First-principles data

surface reaction H2O_ad → OH_ad + H_ad on Si-terminated MoSi2(112) (tetragonal phase) in the presence of 7.3 coadsorbed O per nm², slab cell with a surface area of 1.24 nm² / r2SCAN+rVV10//rev-vdW-DF2 (remark: the same calculation in rev-vdW-DF2 missed its lab check on clean surfaces' barriers; the surface itself rearranges; the layer rearranges into a lower form than its reference; the layer has a lower arrangement that the search missed; the barrier may be too high, as the path starts above the reactants' lowest state; counts from the reactant's rearranged layer; the top may be too high, as its layer is in a higher form than the reactant's; may include a further rebuilding of the surface) / reaction barrier measured from the adsorbed reactant 1.03 eV / ETS − E(separately adsorbed products) 2.66 eV
SiF3I* dissociation to SiF3* + I* on the NiSi(111) surface exposing both Ni and Si / rev-vdW-DF2 (remark: this method missed its lab check) / reaction barrier measured from the adsorbed reactant 0.33 eV / transition-state energy relative to the gas-phase reactant -0.07 eV
elementary step CH2CH* + * → C2H2* + H* on Mo(111) / RPBE//rev-vdW-DF2 / reaction barrier measured from the adsorbed reactant 0.51 eV
elementary step CH2CNCH2* + * → CH2CNCH* + H* on RuAl(100) with Al termination / rev-vdW-DF2 (remark: this method missed its lab check; the barrier may be too low, as DFT didn't follow the whole path) / reaction barrier measured from the adsorbed reactant 1.79 eV
the reaction CH3CHCH2* → CH2CHCH2* + H* on Ru(0001) / RPBE//rev-vdW-DF2 / reaction barrier measured from the adsorbed reactant 0.46 eV / transition-state energy relative to the gas-phase reactant 0.10 eV
elementary step CH3NHCH2C* + * → CH3NHCHC* + H* on Ni(111) / RPBE//rev-vdW-DF2 / reaction barrier measured from the adsorbed reactant 0.84 eV
the reaction CH3N* → CH3* + N* on N-terminated ε-TaN(10-11) / RPBE//rev-vdW-DF2 / reaction barrier measured from the adsorbed reactant 1.50 eV
elementary step COH* + * → CO* + H* on Rh(111) / RPBE//rev-vdW-DF2 / reaction barrier measured from the adsorbed reactant 1.05 eV
CH3C(CH)NCHCHNC(CH)CH3* dissociation into CH3C(CH)NCHCHN* and CH3CCH* on the Al/Ni-terminated NiAl(110) surface / rev-vdW-DF2 (remark: this method missed its lab check) / reaction barrier measured from the adsorbed reactant 1.33 eV
elementary step SiH3N(CH3)2* + * → SiH2N(CH3)2* + H* on Mo3Si(110) with Si termination / RPBE//rev-vdW-DF2 (remark: the top lies below the separated reactants or products) / reaction barrier measured from the adsorbed reactant 0.13 eV / transition-state energy relative to the gas-phase reactant -0.97 eV
the reaction CHOH* → HCO* + H* on Al-terminated Al3Ti(110) / optB88-vdW//rev-vdW-DF2 (remark: the same calculation in rev-vdW-DF2 missed its lab check) / reaction barrier measured from the adsorbed reactant 0.56 eV
reaction Co(cyclo[CCHCHCHCH])(Cp)* → Co(Cp)* + cyclo[CCHCHCHCH]* on Al/Co-terminated CoAl(110) / RPBE//rev-vdW-DF2 (remark: may include the slab's own magnetism; the program warned about an electronic state) / reaction barrier measured from the adsorbed reactant 0.97 eV
loss of a C atom from CHCH(C)O* to the Ir(211) surface, leaving CHCHO* + C* / rev-vdW-DF2 (remark: this method missed its lab check) / reaction barrier measured from the adsorbed reactant 0.56 eV
Si3H8* decomposition to SiH3SiH2* + SiH3* on an Si-terminated PtSi(011) slab with axes labelled so that b < a < c / RPBE//rev-vdW-DF2 (remark: the reactant is unbound in this method, so this means little) / reaction barrier measured from the adsorbed reactant 0.85 eV
dissociation of adsorbed SiClF2 into adsorbed SiF2 and an adsorbed Cl atom on Si-terminated IrSi(011) (axes b < a < c) / rev-vdW-DF2 (remark: this method missed its lab check) / reaction barrier measured from the adsorbed reactant 0.04 eV
decomposition of surface-bound Al(CH3CH(CH2)CH3)Br to adsorbed Al(CH3CH(CH2)CH3) and an adsorbed bromine atom on the aluminum-terminated (110) face of γ-TiAl / r2SCAN+rVV10//rev-vdW-DF2 (remark: the same calculation in rev-vdW-DF2 missed its lab check; the slab's lower magnetic state isn't used) / reaction barrier measured from the adsorbed reactant 0.12 eV
the reaction SiClI* → SiCl* + I* on Si-terminated TaSi2(10-12) / RPBE//rev-vdW-DF2 / reaction barrier measured from the adsorbed reactant 0.07 eV
Ti(NH)I* dissociation to Ti(NH)* + I* on the TiN(100) surface exposing both N and Ti / rev-vdW-DF2 (remark: this method missed its lab check; the top lies below the separated reactants or products) / reaction barrier measured from the adsorbed reactant 1.24 eV
reaction Mo((CH3)3CNH2)((CH3)3CN)(NH2)* → Mo((CH3)3CN)(NH2)* + (CH3)3CNH2* on Mo/N-terminated β-Mo2N(001) / r2SCAN+rVV10//rev-vdW-DF2 (remark: the same calculation in rev-vdW-DF2 missed its lab check; the saddle is mainly another motion than the bond's breaking) / reaction barrier measured from the adsorbed reactant 0.56 eV
CHOH* dissociation into CH* and OH* on the Al/Rh-terminated RhAl(110) surface / r2SCAN+rVV10//rev-vdW-DF2 (remark: the same calculation in rev-vdW-DF2 missed its lab check) / reaction barrier measured from the adsorbed reactant 0.34 eV
the reaction SiFI3* → SiI3* + F* on Si-terminated MnP-type RhSi(011) (axes b < a < c) / rev-vdW-DF2 (remark: this method missed its lab check; the path may rise further; only an estimate, as no saddle converged; a reactant or product has no intact minimum; further bonds break past the saddle) / reaction barrier measured from the adsorbed reactant 0.34 eV / transition-state energy relative to the gas-phase reactant -0.54 eV
the reaction Ru(acac)(CO)* → Ru(acac)* + CO* on Ru/Si-terminated CsCl-type RuSi(110), acac: acetylacetonate / rev-vdW-DF2 (remark: this method missed its lab check) / reaction barrier measured from the adsorbed reactant 0.90 eV
HCHO* dissociation to HCO* + H* on the IrAl(110) surface exposing both Al and Ir / r2SCAN+rVV10//rev-vdW-DF2 (remark: the same calculation in rev-vdW-DF2 missed its lab check) / reaction barrier measured from the adsorbed reactant 0.66 eV / transition-state energy relative to the gas-phase reactant -0.93 eV
CCHCCHCO* → CHCCHC* + CO* on Co(0001) / RPBE//rev-vdW-DF2 / reaction barrier measured from the adsorbed reactant 0.37 eV
elementary step SiCl2(CH3)2* + * → SiCl(CH3)2* + Cl* on Cu(111) / optB88-vdW//rev-vdW-DF2 (remark: the same calculation in rev-vdW-DF2 missed its lab check) / reaction barrier measured from the adsorbed reactant 0.92 eV / transition-state energy relative to the gas-phase reactant 0.39 eV
the reaction SiN(C(CH3)(NCH3))(CH3)* → Me-amd* + Si* on Si-terminated CoSi2(111), Me-amd: N,N'-dimethylacetamidinate / rev-vdW-DF2 (remark: this method missed its lab check) / reaction barrier measured from the adsorbed reactant 1.69 eV
CH2C(CH2)NCHC* → CH2C(CH2)N* + CHC* on Si-terminated NiSi2(111) / rev-vdW-DF2 (remark: this method missed its lab check) / reaction barrier measured from the adsorbed reactant 1.46 eV
elementary step cyclo[CH(SiCl3)CHCHCHCH]_ads → Cp_ads + SiCl3_ads at the silicon-terminated NbSi2(10-12) surface / optB88-vdW//rev-vdW-DF2 (remark: the same calculation in rev-vdW-DF2 missed its lab check) / reaction barrier measured from the adsorbed reactant 1.44 eV / transition-state energy relative to the gas-phase reactant 0.07 eV
BHN(CH3)2* → N(CH3)2* + BH* on W(110) / RPBE//rev-vdW-DF2 / reaction barrier measured from the adsorbed reactant 1.26 eV
CH2N* dissociation to HCN* + H* on the Al3Sc(111) surface exposing both Al and Sc / RPBE//rev-vdW-DF2 / reaction barrier measured from the adsorbed reactant 1.08 eV
AlH(CH3)2I(ads) → Al(CH3)2I(ads) + H(ads) on Al-terminated θ-phase CuAl2(001) / r2SCAN+rVV10//rev-vdW-DF2 (remark: the same calculation in rev-vdW-DF2 missed its lab check) / reaction barrier measured from the adsorbed reactant 0.38 eV
the reaction SiHCl* → SiCl* + H* on Si-terminated C54-TiSi2(111) / rev-vdW-DF2 (remark: this method missed its lab check) / reaction barrier measured from the adsorbed reactant 0.51 eV